Simulation summary

Crystal & System & Theory & Remark & Bulk-to-segregation-site energy difference for the solute, substitutional in bulk NiAl as reference (negative = exothermic segregation) [eV] \\
\hline
substitutional Cu on Al sites at the NiAl(110)/3C-SiC(111) interface (Si-terminated SiC) & substituting on the most compressed Al site, one solute atom per 1.16 nm², matched at 10:14 surface cells, rotated by 10.9°, SiC strained by 1.4% and -0.6% & DFT-r2SCAN & not checked against measurements; an idealized interface, with no sites tried inside the SiC & 0.08 \\
Ru substituting for Al at the Σ7 (321)[-111] symmetric tilt grain boundary in CsCl-type NiAl & substituting for Al 2.1 Å from the boundary plane, one solute atom per 0.92 nm² & DFT-r2SCAN & not checked against measurements & -0.53 \\